According to PBE+rVV10L, trigonal ordered W0.5Mo0.5N (P-3m1) has a DOS within ~0.2 eV of EF of 0.451 states/eV per atom and an average Fermi velocity of 7.187 10⁵ m/s.
At the GFN1-xTB (tight binding) level, an atomically thin sheet of TiSSe (uniaxially strained in-plane by +3%, normal to a shortest lattice vector, remaining dimensions unchanged) (remark: doubtful: the gap is so narrow that the bands may be crossed or inverted) shows a theoretical minimum direct band gap of 0.060 eV.
According to PBEsol, cubic K3CoF6 (Fm-3m) has a DOS within ~0.2 eV of EF of 0.754 states/eV per atom, a near-EF spin polarization of -99.94 % and a maximum site-projected spin moment of 3.101 Bohr magnetons.
At the r2SCAN level, Pb2ZrTiO6 (P4/mmm) (at 12 GPa) (remark: doubtful) shows a conduction-band effective mass of 0.77 m₀.
At the PBEsol level, Al2AsSb (P-4m2) (+2% uniaxial strain along [110]) shows an atomic volume of 26.1 A^3/atom.
According to PBE, monoclinic ZrTi2Mo2N5 (C2/m) (-3% biaxial strain parallel to (001), zero out-of-plane strain) has a mean nearest-neighbour (NN) spacing of 2.059 Å, a minimum distance from Mo to its nearest neighbors of 2.058 Å and a maximum first-shell bond length around molybdenum of 2.295 Å.
At the PBE+U level, FeNiTi2O6 (R3) shows a maximum site-projected spin moment of 3.730 Bohr magnetons.
According to PBE+D2, cubic MnPd2Li (Fm-3m) has a magnetic moment of 1.13 μB/atom.
According to r2SCAN, hexagonal CsCa4AsO3 (P-6m2) has a density ρ of 3.037 g cm⁻³, a mean nearest-neighbour (NN) spacing of 2.405 Å, a lattice parameter a of 7.424 Å, a c of 4.767 Å and a mean distance between the cesium site and the 12 closest atoms of 3.234 Å.
According to Stillinger-Weber (force field), orthorhombic Cd3HgSe2Te2 (Pmm2) (-3% isotropic strain within the (001) plane) has an elastic strain energy of 11.87 meV atom⁻¹ and an average in-plane stress (tensile positive) of -2.052 GPa.
At the PBE level, an atomically thin sheet of MnBr2 (in the MnCl2 lattice) shows a maximum site-projected spin moment of 4.407 Bohr magnetons.
According to HSE06@PBE, trigonal Ga5AlSb6 (P3m1) has a theoretical bandgap of 0.72 eV.